Calculated properties

Crystal  Case  Theory  Remark  Length of the shortest adsorbate-to-surface N-Mo bond [Å]  Length of the shortest adsorbate-to-surface Zr-O bond [Å]  Largest change in d(Zr–N) from the free to the adsorbed molecule [Å]  Largest change in d(C–N) from the free to the adsorbed molecule [Å]
Zr(NMe2)4 adsorbed on Mo(110), with half a layer of O in threefold hollows (2×1)  molecular adsorption, coverage 0.89 nm⁻²  r²SCAN+rVV10  partly dissociated, with a bond stretched by over 18%  2.29  2.21  0.456  0.038